DFT results

[r2SCAN] cubic ZrPdNiSn (F4̄3m): computed band-gap energy = 0.00 eV
[r2SCAN] rhombohedral RbGdO₂ (R3̄m): maximum atom-resolved spin moment = 6.927 μ_B
[HSE03] tetragonal Mg₄AgIn₅ (P4/mmm), (110) facet, 6.8 Å film: electron work function = 3.92 eV
[HSE12s] Pd2NiGe4 (R-3m): DOS near E_F (about ±0.2 eV) = 0.308 states/eV per atom
[r2SCAN] Pb5S2Se3 (Immm), (010) surface, 12.1 Å film: electron affinity χ = 3.13 eV
[HSE06] orthorhombic PtBi₂ (Pnnm), (100) facet, 11.2 Å film: electron work function = 4.37 eV
[SCAN+rVV10] KPbP (P63mc) (remark: doubtful: it includes the strain energy of another functional's geometry): formation energy from the elements = -0.36 eV/atom
[CAM-B3LYP] trigonal MgPb₂S₂Se (P3̄m1) (remark: doubtful: the step to a band edge, which was taken from another method's bands, may not hold here): computed largest energy gap near the Fermi level = 3.156 eV, computed gap between the highest occupied and lowest unoccupied levels = 3.156 eV
[BEEF-vdW] orthorhombic TiTaCo₂Ni₄ (Pmm2): magnetization M = 0.22 μB per atom
[HSE06] trigonal ordered Cd₀.₇₅Hg₀.₂₅Te (P3m1): computed band-gap energy = 0.93 eV [measured: Cd0.75Hg0.25Te (alloy, F-43m): optical gap 1.15 eV (film, electrodeposited as x = 0.72, annealed at 300 C with Hg loss, optical absorption)]
[HSE06] monoclinic BaCuBiSe₃ (P2₁/m), (010) facet, 6.2 Å film: average nearest-neighbour interatomic distance = 2.640 Å, height difference between the highest and lowest nuclei in the film = 4.702 Å, shortest interatomic distance = 2.375 Å
[PBEsol] Pt2Ni (I4/mmm), (100) surface, 8.1 Å film: magnetization M = 0.32 μB per atom